First-principles data

Compound, Space group, Method, "⟨d_NN⟩ (In site, 6-fold coordination) [Å]"
monoclinic scandium indium nitride (Sc₂InN₃), C2/m, DFT-PBE, 2.340
monoclinic indium aluminum nitride (In₃AlN₄), C2/m, DFT-r2SCAN, 2.306